First-principles data

## Rh(100) with N at the transition state for inward diffusion, N overlayer of areal density 10.4 nm⁻² (6 atoms per cell), most weakly held atom between its optimal sites on the surface and no more than 2.15 Å beneath it, remainder left adsorbed
rev-vdW-DF2 results
height of N above the clean surface's top atoms: 0.38 Å
distance from N to the nearest Rh: 1.84 Å
distance from N to the nearest other N of the layer: 2.79 Å
Bader charge of N: -0.73 e